Computed values

NEVPT2 run on AlScF6 (R-3) finished: energy of Cr³⁺'s ⁴T2 band = 1.80 eV, energy of Cr³⁺'s ⁴T1(F) band = 2.78 eV